Computed values

formula & symmetry & system & functional & result \\
\hline
CoNi3B2 & Fmm2 & (110) surface, 7.2 Å film & WC & D(E) averaged from about 0.2 eV below to about 0.2 eV above E_F 0.891 states/eV per atom; spin polarization near the Fermi level -32.19 %; maximum site-projected spin moment 1.050 μB \\
(100)-oriented famatinite-type Cu3SbSe4 surface & - & d_slab = 8.6 Å & r2SCAN meta-GGA & E_vac − E_F 5.18 eV \\
SnBiSbS4 & - & free-standing 2D crystal & r2SCAN meta-GGA & calculated largest eigenvalue gap in the neighborhood of the Fermi level 0.861 eV; calculated electronic gap between occupied and empty levels 0.861 eV \\
In5AlAs6 & P1, triclinic & - & HSE03 & calculated largest eigenvalue gap in the neighborhood of the Fermi level 0.554 eV; calculated electronic gap between occupied and empty levels 0.554 eV \\